We ran DFT-r2SCAN on LuAg2Al (No. 225) and found that its D_calc is 9.24 g/cm³, its decomposition energy ΔEd (compound minus competing phases) is 15 meV per atom, its atomisation energy per atom is 3.73 eV per atom and its Fermi-level density of states is 0.33 per eV per atom.